Computed values

compound & space group & system & lab value & functional & remark & result \\
\hline
bare Ge(100) p(2×2) surface with tilted dimers & - & surface Ge atom (bonded to H and 3 Ge; 0.4 Å below the adsorbate-free surface's top heavy atom) beside reacted HCl (split into Cl (on Ge) and H (on Ge)), coverage 0.78 × 10¹⁴ cm⁻² & - & HSE06 ΔSCF on r²SCAN+rVV10 geometries & a 3p hole stands in for the 3d one; other products may be lower & germanium 3d5/2 ionisation energy referred to the adsorbate-free surface's vacuum level after calibration against a single measured line 34.04 eV; E_B(Ge 3d5/2) − E_B(substrate Ge 3d5/2) 0.22 eV \\
isolated neutral He–F atom pair & - & lowest state identified, atoms colliding head-on, vs. initial relative kinetic energy & - & scalar-relativistic Hartree-Fock & not checked against measurements & minimum internuclear distance at a collision energy of 1000 eV 0.1309 Å; minimum internuclear distance at a collision energy of 3000 eV 0.0605 Å \\
(21-33) twin boundary in hcp Hf & - & - & - & PBEsol & the same calculation in r2SCAN missed its lab check; may depend on the cell's size & GBE (grain boundary energy) 0.822 J m⁻² \\
gas-phase dissociation InH3(PMe3) → InH3 + PMe3 & - & - & - & CCSD(T)//ωB97X-D3(BJ) & not checked against measurements & bond dissociation energy D_0 0.87 eV \\
gas-phase dissociation Si(NH2)(OMe) → Si(OMe) + NH2 & - & - & - & CCSD(T)//ωB97X-D3(BJ) & not checked against measurements & bond dissociation energy D_0 4.44 eV \\
Sn2Ni4Ca & I4/mcm & relaxed using the r2SCAN functional & - & PBEsol + Boltzmann transport with a constant mean free path & not checked against measurements & three-axis average of the transverse orbital MR at a field-mean free path product of 100 T nm 3.4 %; three-axis average of the transverse orbital MR at a field-mean free path product of 1000 T nm 58 %; longitudinal orbital magnetoresistance Δρ/ρ at Bℓ = 100 T nm, averaged over three axes 1.6 %; longitudinal orbital magnetoresistance Δρ/ρ at Bℓ = 1000 T nm, averaged over three axes 26 % \\
α-quartz silicon dioxide & P3221 & (C_Si–Ge_Si) defect complex, charge +1, spin 1/2, about C1 symmetry, nucleus: Si with 4 O at 1.61 to 1.62 Å, 4.17 Å from the atom with the most spin & - & DD-PBE0 on HSE06 geometries & the isotropic part lacks core polarization & ²⁹Si isotropic hyperfine coupling constant 1.03 MHz; ²⁹Si anisotropic hyperfine parameter b (with A∥ = a + 2b) -0.18 MHz \\
amorphous In-Ga-Zn oxide (In:Ga:Zn = 10:1:1) & - & metal atom (of those within 4 Å) whose 1s level changes most at interstitial H (charge +1) & - & r2SCAN & such values missed their lab check, which had only other elements; a learned potential made the glass; some sites aren't minima in HSE06; some sites include a lasting rearrangement of the glass & site-averaged magnitude of C_Q for ¹¹⁵In (10 sites with In in that position) 194 MHz; min abs(C_Q) for ¹¹⁵In over 10 sites where that atom is In 73 MHz; ¹¹⁵In nuclear quadrupole coupling constant C_Q (absolute value, maximum over 10 indium sites) 287 MHz; 1σ width of the distribution of indium-115 quadrupolar coupling (C_Q) magnitudes over 10 In sites 78 MHz; mean abs(C_Q) of ¹¹⁵In bonded to 5 O (3 sites) 244 MHz; mean abs(C_Q) of ¹¹⁵In bonded to 6 O (6 sites) 165 MHz \\
the gas-phase ion-pair formation e⁻ + CrOCl2 → CrOCl⁺ + Cl⁻ + e⁻ & - & - & - & ωB97M-V//ωB97X-D3(BJ) & not checked against measurements; a ground state's spin is unsure & thermodynamic threshold energy at 0 K 9.25 eV \\
surface decomposition of SiBr2Cl* to SiBrCl* + Br* on the Si termination of tetragonal-phase MoSi2(112) & - & - & - & harmonic transition-state theory on r²SCAN+rVV10//rev-vdW-DF2 & the same calculation in rev-vdW-DF2 missed its lab check on barriers & 200 °C forward rate constant, log10(k/s⁻¹) 10.6; 300 °C forward rate constant, log10(k/s⁻¹) 10.9; 400 °C forward rate constant, log10(k/s⁻¹) 11.1; log10 of the reverse rate coefficient in s⁻¹ per surface site at 300 °C, for unit coverages of the reacting species 7.0 \\
CH3C(CH2)N on the mixed nickel/silicon-terminated NiSi (111) surface & - & - & - & r²SCAN+rVV10//rev-vdW-DF2 & the same calculation in rev-vdW-DF2 missed its lab check & formation energy (gas-phase references: CH4, NH3, H2) 1.93 eV \\
isolated neutral Cr–Ag atom pair & - & lowest state identified, atoms colliding head-on, vs. initial relative kinetic energy & - & scalar-relativistic PBE0 & not checked against measurements & minimum internuclear distance at a collision energy of 1 eV 1.975 Å; minimum internuclear distance at a collision energy of 3 eV 1.834 Å; minimum internuclear distance at a collision energy of 10 eV 1.598 Å; minimum internuclear distance at a collision energy of 30 eV 1.344 Å; minimum internuclear distance at a collision energy of 100 eV 1.055 Å; minimum internuclear distance at a collision energy of 300 eV 0.818 Å \\
perovskite KNbO3 & - & (001) film at -2% biaxial strain, space group P4mm, pseudocubic axes a ≤ b, single domain at 0 K and fixed strain & - & PBEsol & the same calculation in r2SCAN+rVV10 missed its lab check; the cell is polar, so this may be a frozen ferroelectric's response & average static dielectric constant 214; through-thickness static relative permittivity 15.1; ε_a(0) 310; static dielectric constant along b 318; static k value in the c direction 15.1 \\
amorphous InGaO_x (In/Ga = 1/2) & - & Ga atom (bonded to 5 O at 1.84 to 2.27 Å), defect-free, melt-quenched sample 1 & - & r2SCAN & such values missed their lab check; a learned potential made the glass & NQCC C_Q for Ga-71 15.8 MHz; electric field gradient asymmetry parameter 0.61 \\
titanium trialuminide & I4/mmm & - & TiAl3 (DO22, I4/mmm): formation enthalpy -146.4 kJ/mol, or -0.3793 eV/atom (298 K) & RPBE on rescaled r²SCAN geometries & - & formation enthalpy -0.39 eV per atom \\
F2 on an otherwise clean Cu(111) surface & - & coverage 1.14 per nm², reacted: split into 2 × F (on Cu), 1 F-F bond opened & - & r²SCAN+rVV10 & - & min. d(F–Cu), adsorbate F to surface Cu 2.00 Å \\
H-Si(100) surface (2×1, 1 H on each dimer atom) & - & etch step (*Si)2(*SiH)SnF + HF(g) → (*Si)(*SiH)SnF2 + *SiH (HF breaking the Sn-Si back bond; Sn in place of the reacting Si atom), cell area 1.18 nm² & - & r²SCAN+rVV10 & - & Sn-F distance at the transition state (a bond that the reaction forms) 2.15 Å; Si-H distance at the transition state (a bond that the reaction forms) 1.79 Å; scissile F–H bond length in the transition structure 1.20 Å; scissile Sn–Si bond length in the transition structure 3.00 Å; lower-bound value of the transition structure's imaginary frequency 908 cm-1 \\
NH3 adsorbed on the TiSi2 (131) facet terminated by silicon and titanium (C54 structure, a axis shortest, c axis longest) & - & - & - & rev-vdW-DF2 & this method missed its lab check on binding energies & G_ads (harmonic), 10 Pa, 200 °C -0.36 eV; G_ads (harmonic), 10 Pa, 300 °C -0.16 eV; G_ads (harmonic), 10 Pa, 400 °C 0.05 eV \\
O2 substituting for N in freestanding monolayer h-BN & - & - & - & r²SCAN+rVV10 with spin–orbit coupling & such values missed their lab check & E(1+/0) - E_VBM -0.25 eV; charge-state transition energy E(+1/0) on the absolute vacuum scale -6.29 eV; E(0/1-) - E_VBM 1.82 eV; charge-state transition energy E(0/-1) on the absolute vacuum scale -4.22 eV \\
freestanding (110)-oriented ZrO2 thin film 8 cation layers thick, cut from the ferroelectric orthorhombic Pca2_1 phase & - & P ∥ c, 1 × (O → 2 F) per face, 37 Å² cell & - & r²SCAN+rVV10 & not checked against measurements & layer-averaged bond length for cation layer 1 (layer 1 outermost, both faces averaged) 2.087 Å; layer-averaged bond length for cation layer 2 (layer 1 outermost, both faces averaged) 2.137 Å; layer-averaged bond length for cation layer 3 (layer 1 outermost, both faces averaged) 2.143 Å; layer-averaged bond length for cation layer 4 (layer 1 outermost, both faces averaged) 2.145 Å \\
isolated neutral Cu–Zr atom pair & - & lowest state found, V(r)/(Z_1Z_2e²/4πε_0r) & - & scalar-relativistic r²SCAN & not checked against measurements & ratio of the interatomic potential to the unscreened nuclear Coulomb repulsion at 0.25 Å 0.175; ratio of the interatomic potential to the unscreened nuclear Coulomb repulsion at 0.3 Å 0.135; ratio of the interatomic potential to the unscreened nuclear Coulomb repulsion at 0.35 Å 0.106; ratio of the interatomic potential to the unscreened nuclear Coulomb repulsion at 0.4 Å 0.0842; ratio of the interatomic potential to the unscreened nuclear Coulomb repulsion at 0.45 Å 0.0674; ratio of the interatomic potential to the unscreened nuclear Coulomb repulsion at 0.5 Å 0.0547 \\
an isolated pair of neutral He and Au atoms & - & lowest electronic state found, relative to the separate atoms & - & scalar-relativistic CCSD(T) & not checked against measurements & pair interaction energy at an interatomic distance of 0.1 Å 9627.8 eV; pair interaction energy at an interatomic distance of 0.125 Å 6558.5 eV; pair interaction energy at an interatomic distance of 0.15 Å 4664.7 eV; pair interaction energy at an interatomic distance of 0.2 Å 2581.3 eV; pair interaction energy at an interatomic distance of 0.25 Å 1580.3 eV; pair interaction energy at an interatomic distance of 0.3 Å 1041.3 eV \\
amorphous In-Ga-Zn oxide (In:Ga:Zn = 1:3:2) & - & O atom (bonded to 1 In and 2 Ga; 3.17 Å from the defect) at interstitial H (charge +1; as a hydroxyl; nearest metals Zn at 2.5 Å, In at 2.7 Å, Zn at 2.8 Å, Ga at 3.0 Å and Zn at 3.0 Å) & - & r2SCAN & not checked against measurements; a learned potential made the glass; without the cell's charged background, about 0.2 eV higher per unit of positive charge; with the core hole its sign may differ & initial-state ΔBE(O 1s) vs. the O mean in the defect-free film 0.07 eV; initial-state oxygen 1s core-electron binding energy minus that of the same atom without the defect 0.15 eV \\
S_N substitutional defect at the 180° DW on (10-10) in wz-AlN & - & IDB* (zigzag) domain wall, total defect charge q = +1, one per 93 Å² of wall area, no bowing or kinks during wall motion & - & PBEsol on r²SCAN+rVV10 geometries & not checked against measurements & clean-wall barrier for an equal wall area 2.868 eV \\
Ni at the (10-11)[1-210] symmetric tilt grain boundary in hcp Ru & - & replacing Ru, 1.52 solute atoms per nm² & - & LAK + Landauer transport & the same calculation in r2SCAN missed its lab check on pure metals' clean boundaries; may not be converged & excess specific resistance relative to the clean boundary 0.065 fΩ m²; resistance–area product (RA) 0.353 fΩ m²; mean electron reflectance 36.5 %; area-normalized Landauer conductance 1.034 ×10¹⁵ S/m² \\
Zr2Ir & I4/mcm & r2SCAN structure & - & HSE06 + Boltzmann transport with a constant mean free path & not checked against measurements; the lattice has imaginary phonons at 295 K in one or more functionals & three-axis average of the transverse orbital MR at a field-mean free path product of 100 T nm 1.6 %; three-axis average of the transverse orbital MR at a field-mean free path product of 1000 T nm 42 %; longitudinal orbital magnetoresistance Δρ/ρ at Bℓ = 100 T nm, averaged over three axes 0.82 %; longitudinal orbital magnetoresistance Δρ/ρ at Bℓ = 1000 T nm, averaged over three axes 13 % \\
Sr-substituted polar orthorhombic Hf0.25Zr0.75O2 with Sr on 3.12% of cation sites and 1.56% of the O sites vacant to compensate it & - & fully relaxed, single Zr24Hf7SrO63 SQS & - & PBEsol & not checked against measurements & a-axis length 5.260 Å; b-axis lattice constant 5.048 Å; unit-cell dimension along the c axis 5.088 Å \\
Hf(MeCp)(NH3) adsorbed on Hf/N-terminated HfN(100) & - & - & - & RPBE//rev-vdW-DF2 & the same calculation in rev-vdW-DF2 missed its lab check; the program warned about an electronic state & ΔE_f [Hf(s), CH4(g), NH3(g), H2(g) reference] 7.05 eV \\
fluorinated monoclinic HfO2(-111), with 18.3 F per nm² & - & reaction Hf(CH3)* + 3 F* → Hf vacancy + HfF3(CH3)(g) at a top Hf atom (originally bonded to already come out onto the surface, 6.3 Å from its site, and has 6 F), in a rebuilt form of the surface, 1.31 nm² cell & - & r²SCAN+rVV10 & not checked against measurements; the surface has many rebuilt forms, and lower ones may exist; the surface is metastable, as it has a lower form & desorption energy (E_des) of the etch product 2.72 eV \\
amorphous In-Ga-Zn oxide (In:Ga:Zn = 1:3:6) & - & O atom (bonded to 2 Ga and 1 Zn at 1.84 to 2.12 Å), defect-free, quenched sample 2 & - & r2SCAN & such values missed their lab check; a learned potential made the glass & oxygen-17 quadrupolar coupling C_Q -4.56 MHz; electric field gradient asymmetry parameter 0.15 \\
SnO2:Cl (P42/mnm, 2.08% of the O sublattice, [Cl] = 1.1×10²¹ cm⁻³) & - & ordered neutral dopants, lattice constants fixed at pristine r2SCAN values, dopant site symmetry mm2, SOC neglected & - & HSE06 on r²SCAN geometries & not checked against measurements; another form is close in energy, and other methods may prefer it & Fermi level referenced to the CBM in the charged, jellium-compensated undoped cell with as many conduction electrons 1.356 eV \\
scission of surface-bound PtI into adsorbed Pt and I on the Si-terminated (011) plane of PtSi (Miller indices referred to axes with b < a < c) & - & - & - & optB88-vdW//rev-vdW-DF2 & the same calculation in rev-vdW-DF2 missed its lab check & transition-state energy relative to the adsorbed reactant 0.24 eV \\